Calculated properties

GGA-PBEsol run on amorphous SiO2 with 4.1 OH per nm², band of the O-H stretch of hydrogen-bonded OH bonded to Si (the lower in wavenumber of 2 such; one mode per cell) at the reacting site before the step O-H* + (O)2Hf(C5H5)(NMe2)* → (O)3Hf(C5H5)* + HNMe2 (earlier: HfCp(NMe2)3 binds at O-H and loses NMe2 as HNMe2, then the grafted group loses NMe2 as HNMe2 to another O-H), 1.5 nm² cell (remark: not checked against measurements; one small patch, and a learned potential made the glass) finished: absolute IR intensity A per cell (E-field perpendicular to the surface) = 0.1 km/mol
r2SCAN+rVV10 run on dimerized Si(100) slab (2×1 reconstruction, one terminal H per dimer atom), band of the skeletal bend at C bonded to three C and Ru (mixed with the skeletal bend at Ru bonded to five C and two Si; the lower in wavenumber of 2 such; one mode per cell) at the reacting site after the step Si-H* + Ru(EtCp)(dmpd) → Si-Ru(EtCp)* + Hdmpd (dmpd = 2,4-dimethylpentadienyl), 1.2 nm² surface cell (remark: not checked against measurements; the product may have lower forms) finished: absolute IR intensity A per cell (E-field perpendicular to the surface) = 0.0 km/mol
rev-vdW-DF2 run on amine-functionalized monoclinic HfO2(001) (3.8 bridging NH2 per nm², 3.8 bridging OH per nm²), band of the bend of OH bonded to two Hf (the lower in wavenumber of 2 such; 3 modes per cell) at the reacting site before the step N-H* + MoO2Cl2 → N-MoO2Cl* + HCl, 1.1 nm² surface cell (remark: not checked against measurements) finished: absolute IR intensity A per cell (E-field perpendicular to the surface) = 40 km/mol
GGA-PBEsol run on Si0.5Ge0.5(100)-(2×1), with one H on each dimer atom, band of the bend of SiH bonded to three Ge (2 modes per cell) at the reacting site after the step Si-H* + Hf(NMe2)4 → Si-Hf(NMe2)3* + HNMe2, 1.2 nm² cell (remark: not checked against measurements; one random arrangement of the alloy; the product may have lower forms) finished: absolute IR intensity A per cell (E-field perpendicular to the surface) = 0.3 km/mol
GGA-PBEsol run on amorphous Si3N4 surface carrying 4.3 × 10¹⁴ NH2/cm² and 4.3 × 10¹⁴ NH/cm², band of the antisymmetric N-H stretch of hydrogen-bonded NH2 bonded to Si (one mode per cell) at the reacting site before the step N-H* + Hf(NMe2)4 → N-Hf(NMe2)3* + HNMe2, 1.2 nm² surface cell (remark: not checked against measurements; one small patch, and a learned potential made the glass) finished: absolute IR intensity A per cell (E-field perpendicular to the surface) = 2.4 km/mol
GGA-PBEsol run on hydroxylated alpha-Al2O3 (0001) carrying 15.3 × 10¹⁴ bridging OH/cm², band of the symmetric C-H stretch of CH2 bonded to two C (one mode per cell) at the reacting site after the step O-H* + Ru(EtCp)2 → O-Ru(EtCp)* + EtCpH, 1.4 nm² surface cell (remark: not checked against measurements; the product may have lower forms; rough, from few k-points) finished: infrared band strength per cell, summed over the two in-plane axes = 47 km/mol
rev-vdW-DF2 run on bare (110)-oriented W, band of the Mo-O stretch of O bonded to Mo and W (mixed with the W-O stretch of O bonded to Mo and W; one mode per cell) at the reacting site after the step MoO2Cl2 → MoO2Cl* + Cl*, 1.1 nm² surface cell (remark: not checked against measurements; the product may have lower forms) finished: absolute IR intensity A per cell (E-field perpendicular to the surface) = 2.5 km/mol
GGA-PBEsol run on pristine β-Ga2O3(010), band of the umbrella of CH3 bonded to N (mixed with the antisymmetric deformation of CH3 bonded to Si; 2 modes per cell) at the reacting site after the step SiMe3(NMe2) → SiMe3* + NMe2*, 1.4 nm² surface cell (remark: not checked against measurements; the product may have lower forms) finished: absolute IR intensity A per cell (E-field perpendicular to the surface) = 1.8 km/mol
rev-vdW-DF2 run on bare (0001)-oriented Ru, band of the skeletal bend at C bonded to two C and N (mixed with the skeletal bend at CH bonded to two C and Ru; the 3rd highest in wavenumber of 3 such; one mode per cell) at the reacting site after the step aniline → NHPh* + H* (aniline dissociates at a bond to H), 1.0 nm² surface cell (remark: not checked against measurements; the product may have lower forms) finished: absolute IR intensity A per cell (E-field perpendicular to the surface) = 0.3 km/mol
GGA-PBEsol run on hydroxyl-terminated hexagonal La2O3(0001) with a surface OH density of 10.0 nm⁻², band of the La-O stretch of OH bonded to two La and Mo (mixed with the antisymmetric La-O stretch of O bonded to three La and Mo; one mode per cell) at the reacting site after the step O-H* + MoO2Cl2 → O-MoO2Cl* + HCl, 1.2 nm² surface cell (remark: not checked against measurements; one of several forms of this termination; the product may have lower forms) finished: absolute IR intensity A per cell (E-field perpendicular to the surface) = 6.7 km/mol
GGA-PBEsol run on amorphous InGaZnO4 with 6.9 OH/nm², band of the Si-H stretch of SiH2 bonded to two O (the lower in wavenumber of 2 such; one mode per cell) at the reacting site after the step O-H* + O-SiH2(NEt2)* → (O)2SiH2* + HNEt2 (earlier: SiH2(NEt2)2 binds at O-H and loses NEt2 as HNEt2), 1.2 nm² surface cell (remark: not checked against measurements; one small patch, and a learned potential made the glass; the product may have lower forms; rough, from few k-points) finished: infrared band strength per cell, summed over the two in-plane axes = 360 km/mol
GGA-PBEsol run on AlN(10-10) slab with a single H adsorbed on every top-layer N and a single NH2 on every top-layer Al, band of the Hf-N stretch of N bonded to two C and Hf (mixed with the rock of CH3 bonded to N; rock of CH3 bonded to C; one mode per cell) at the reacting site after the step N-H* + Hf(NEtMe)4 → N-Hf(NEtMe)3* + HNEtMe, 0.9 nm² surface cell (remark: not checked against measurements; the product may have lower forms) finished: absolute IR intensity A per cell (E-field perpendicular to the surface) = 4.5 km/mol
GGA-PBEsol run on bare (110)-oriented Mo, band of the rock of CH3 bonded to Si (mixed with the rock of CH3 bonded to Mo and Si; the higher in wavenumber of 2 such; one mode per cell) at the reacting site before the step F* + SiMe3* → SiMe3F (earlier: SiMe3F dissociates at its bond to F), 1.1 nm² surface cell (remark: not checked against measurements) finished: absolute IR intensity A per cell (E-field perpendicular to the surface) = 0.2 km/mol
r2SCAN+rVV10 run on bare (111)-oriented Ir, band of the Si-Cl stretch of Cl bonded to Ir and Si (mixed with the symmetric Ir-Si stretch of SiH bonded to Cl and two Ir; the higher in wavenumber of 2 such; one mode per cell) at the reacting site before the step SiH2Cl* → SiH2* + Cl* (earlier: SiH2Cl2 dissociates at its bond to Cl), 1.0 nm² surface cell (remark: not checked against measurements; one H had left the Si atom beforehand, which the equation doesn't show) finished: absolute IR intensity A per cell (E-field perpendicular to the surface) = 13 km/mol
r2SCAN+rVV10 run on dimerized Ge(100) slab (2×1 reconstruction, one terminal H per dimer atom), band of the N-C stretch of CH2 bonded to C and N (mixed with the N-C stretch of CH3 bonded to N; the higher in wavenumber of 2 such; one mode per cell) at the reacting site after the step Ge-H* + Hf(NEtMe)4 → Ge-NEtMe* + HfH(NEtMe)3, 1.3 nm² surface cell (remark: not checked against measurements; the product may have lower forms) finished: absolute IR intensity A per cell (E-field perpendicular to the surface) = 0.9 km/mol
rev-vdW-DF2 run on bare Cu(111), band of the C-C stretch of CH bonded to two C (mixed with the bend of CH bonded to two C; the 3rd highest in wavenumber of 3 such; one mode per cell) at the reacting site after the step aniline → NHPh* + H* (aniline dissociates at a bond to H), 0.9 nm² cell (remark: not checked against measurements; the product may have lower forms) finished: absolute IR intensity A per cell (E-field perpendicular to the surface) = 0.3 km/mol